DFT results

compound	space group	system	functional	remark	isotropic ²⁹Si hyperfine coupling a [MHz]	axial ²⁹Si hyperfine coupling b (A∥ = a + 2b) [MHz]
4H-SiC	P63mc	Al on Si's site next to interstitial C, 4H polytype, charge 0, spin 1/2, on the quasi-cubic site of Si, about Cs symmetry, nucleus: Si with 5 C at 1.84 to 1.98 Å, 1.98 Å from the atom with the most spin	PBEsol on HSE06 geometries	the isotropic part lacks core polarization	12.0	1.49